Computed values

formula	space group	method	result
C16H18CuN4O12	P-1	r2SCAN+rVV10 shifted to the HSE06 gap	refractive index at long wavelengths 1.71; electronic permittivity 2.91; refractive index at 589 nm 1.74; birefringence at long wavelengths 0.369; birefringence at 589 nm 0.397; Abbe number 33
RbSmCdCl6	P-31c	r2SCAN+rVV10	hole mass (in the ab plane) 11 m_e; hole mass (along c) 29 m_e
cubic strontium zirconium oxide	Pm-3m	HSE06	calculated band gap 4.87 eV
orthorhombic copper(II) tantalate	-	r2SCAN	hole mass (along a) 1.9 m_e; hole mass (along c) 3.6 m_e; hole mass (along b) 7.0 m_e